DFT results

| Formula | Symmetry | Theory | Result |
|---|---|---|---|
| AlRhCa$_2$ | R3m | r2SCAN+rVV10 | calculated band gap of the monolayer 0.00 eV |
| BiSF | Pnma | HSE06 hybrid DFT | calculated band gap of the monolayer 3.26 eV |
| C$_{10}$H$_8$CoN$_{14}$ | C2/c | HSE06 hybrid DFT | calculated band gap of the monolayer 3.35 eV |
| In$_2$ScBiS$_6$ | P2$_1$/m | HSE06 hybrid DFT | calculated band gap of the monolayer 0.83 eV |
| MoTe$_2$ | P6$_3$mc | HSE06 hybrid DFT | calculated band gap of the monolayer 1.51 eV |
| OsOBr2 | Immm | HSE06 hybrid DFT | calculated band gap of the monolayer 1.77 eV |
| C$_{12}$H$_{10}$Cl$_2$CsN$_2$O$_4$ | P$\bar{1}$ | HSE06 hybrid DFT | calculated band gap of the monolayer 0.75 eV |
| C$_3$H$_2$CuN$_7$ | P2$_1$/c | HSE06 hybrid DFT | calculated band gap of the monolayer 3.23 eV |
| PaCCl | C2/m | r2SCAN+rVV10 | calculated band gap of the monolayer 0.00 eV |
| PdPTe | Pbcn | HSE06 hybrid DFT | calculated band gap of the monolayer 1.52 eV |
| InSb2Te4 | R-3m | r2SCAN+rVV10 | calculated band gap of the monolayer 0.00 eV |
| EuSr$_2$I$_6$ | C2/m | r2SCAN+rVV10 | calculated band gap of the monolayer 1.44 eV; calculated smallest vertical gap between same-spin bands of the free-standing layer 1.44 eV; calculated E$_g$ (monolayer, with SOC) 1.17 eV |
| CrPSe$_3$S | C2/m | r2SCAN+rVV10 | calculated band gap of the monolayer 0.76 eV; calculated smallest vertical gap between same-spin bands of the free-standing layer 1.17 eV |
| Ba2PdIn | R3m | r2SCAN+rVV10 | calculated band gap of the monolayer 0.00 eV |
| GaTeCl | Pnnm | HSE06 hybrid DFT | calculated band gap of the monolayer 3.20 eV |
| CaC | C2/m | r2SCAN+rVV10 | calculated band gap of the monolayer 0.00 eV |
| C$_{12}$H$_{12}$Eu$_2$O$_{16}$ | P$\bar{1}$ | r2SCAN+rVV10 | calculated band gap of the monolayer 0.54 eV; calculated smallest vertical gap between same-spin bands of the free-standing layer 0.57 eV |
| Al$_2$GaTe$_3$ | C2/m | HSE06 hybrid DFT | calculated band gap of the monolayer 2.26 eV |
| VMg$_2$I$_6$ | P$\bar{3}$1m | HSE06 hybrid DFT | calculated band gap of the monolayer 4.10 eV |
| AgAsSe3F6 | C2/m | HSE06 hybrid DFT | calculated band gap of the monolayer 2.74 eV |
| Bi2Ge3Te6 | R-3m | HSE06 hybrid DFT | calculated band gap of the monolayer 1.11 eV |
| HfSe2S | P21/m | HSE06 hybrid DFT | calculated band gap of the monolayer 1.25 eV |
| FeCO$_7$S | P$\bar{1}$ | HSE06 hybrid DFT | calculated band gap of the monolayer 2.61 eV |
| MnCeLi$_2$Cl$_8$ | P2/m | HSE06 hybrid DFT | calculated band gap of the monolayer 1.56 eV |
| WNCl$_3$ | P$\bar{1}$ | HSE06 hybrid DFT | calculated band gap of the monolayer 2.91 eV |
| AgBr$_2$Cl$_5$ | P1 | HSE06 hybrid DFT | calculated band gap of the monolayer 3.11 eV |
| C$_8$H$_8$CuN$_4$NaO$_2$Se$_4$ | P2$_1$/c | r2SCAN+rVV10 | calculated band gap of the monolayer 0.87 eV; calculated E$_g$,dir (monolayer) 0.91 eV |
| C2H2CuN3 | P-1 | HSE06 hybrid DFT | calculated band gap of the monolayer 3.92 eV |
| Mg$_2$IBr$_3$ | P$\bar{3}$m1 | HSE06 hybrid DFT | calculated band gap of the monolayer 5.57 eV |
| SnGe$_2$I$_6$ | C2/m | HSE06 hybrid DFT | calculated band gap of the monolayer 2.51 eV |
| UNaO$_3$Cl | P2$_1$/m | r2SCAN+rVV10 | calculated band gap of the monolayer 2.28 eV; calculated E$_g$,dir (monolayer) 2.33 eV; calculated E$_g$ (monolayer, with SOC) 1.81 eV |
| RbReO2F4 | P-421m | HSE06 hybrid DFT | calculated band gap of the monolayer 5.07 eV |